DFT results

1. YMg8Cu4 (I4/mmm): r2SCAN volume 18.4 Å³/atom
2. Mn6FeCo (P4/mmm): r2SCAN D(E_F) 0.35 per eV per atom
3. Rh2SeSBr2 (Cm): r²SCAN+rVV10 shifted to the HSE06 gap refractive index at 589 nm nearly normal to the bc plane 3.36, refractive index at 7° from [001] at a wavelength of 589 nm 3.86, RI at 589 nm (along b) 3.92
4. La2RhCu (Amm2): r2SCAN (remark: metallic, and in good metals electrons carry most of the heat) bulk/shear modulus ratio 4.16, longitudinal elastic wave velocity (v_l) 3.42 km s⁻¹, v_t 1.46 km s⁻¹, v_m 1.65 km s⁻¹, T_D 170 K, κ_ph,min 0.42 W/(m·K)